Simulation summary

When CeS [Fm-3m] is calculated with r2SCAN+D4 (remark: doubtful), the N(E) within ~0.2 eV of EF is 1.576 states/eV per atom. When Zn substituting for Ga in a sheet of InGaTe2 (1 in 9) is calculated with PBEsol+D3 (remark: doubtful: it includes the strain energy of another functional's geometry), the energy of substitution is 1.1 eV. When a two-dimensional structure of tetragonal lithium hydroxide [P4/nmm, No. 129] (number of layers: 1) is calculated with HSE06@PBE, the ionization potential (IP) is 6.6 eV. When orthorhombic InGaPAs [I2_12_12_1, No. 24] is calculated with r2SCAN, the computed maximum bandgap in the neighbourhood of the Fermi energy is 0.987 eV and the computed E_LUMO − E_HOMO is 0.987 eV. When Ta2NbC3 [R32] is calculated with PET-MAD-S 1.6 (machine-learned potential), the ω_max(Γ) of the simulation cell is 559.6 cm^-1 and the mixing enthalpy with respect to P-6m2 NbC and P-6m2 TaC is -11.78 meV per atom. When the (100) surface of rutile GeO2 [P42/mnm] (11.1 Å film) is calculated with r2SCAN, the computed lowest direct bandgap is 2.716 eV. In the lab, bulk GeO2 (rutile, P42/mnm) shows an optical gap of 5.35 eV (direct-allowed transition). We ran HSEsol on monoclinic HfVO4 [Pc, No. 7] and found that its net magnetic moment μ is 0.2 Bohr magnetons per atom. When orthorhombic WMoSe4 [Pmmn, No. 59] is calculated with PBE+D3(BJ), the length of lattice vector a is 3.280 Å, the unit cell dimension b is 12.76 Å, the unit-cell edge length c is 5.682 Å, the ρ_calc is 8.321 g/cm^3, the average nearest-neighbour interatomic distance is 2.531 Å and the average layer spacing d_avg is 6.378 Å. When the (11-20) facet of wurtzite indium antimonide (9.4 Å thick layer) is calculated with PBEsol, the surface energy γ is 0.4 J/m2. When Mg3ZnO4 [R-3m] is calculated with PBE+U, the computed maximum bandgap in the neighbourhood of the Fermi energy is 3.466 eV and the computed E_LUMO − E_HOMO is 3.466 eV. When the (110) facet of B2 cobalt monosilicide (7.8 Å thick layer) is calculated with vdW-DF, the N(E) within ~0.2 eV of EF is 0.681 states/eV per atom, the spin polarization near the Fermi level is 0.54 % and the maximum spin magnetic moment on a single atom is 0.229 μB. When monoclinic In3GaScAlN6 [Cm, No. 8] is calculated with MACE-MPA-0 (machine-learned potential), the aggregate shear-wave velocity VS is 3.178 km/s and the elastic Debye temperature θD is 437.8 K.